Computed values

Q: What does DFT (PBEsol) give for C15 LaRu2 in Fd-3m?
A: The density of states within about 0.2 eV of the Fermi level is 1.495 states/eV per atom.

Task: estimate the hybrid DFT (HSE06) result for rhombohedral silicon telluride in R-3m.
Answer: density of states within about 0.2 eV of the Fermi level 0.391 states/eV per atom